{"formula": "AgMnScCl6", "sg": "P-31c", "xc": "r²SCAN+U", "Curie–Weiss temperature [K]": -3.5}
{"formula": "TlNiGaO₄", "sg": "Imma, orthorhombic", "xc": "r²SCAN+U", "Curie–Weiss temperature [K]": -19}
{"formula": "Ba₃FeN₃", "sg": "P6₃/m, hexagonal", "xc": "r²SCAN", "remark": "With all its spins parallel, the crystal lies 53 meV per spin above this order in r2SCAN, which is far more than in the model. So its spins don't follow the model, and none of these values can be relied on", "Curie–Weiss temperature [K]": -140}
{"formula": "CoGa₂O₄", "sg": "Imma, orthorhombic", "xc": "r²SCAN+U", "Curie–Weiss temperature [K]": -39}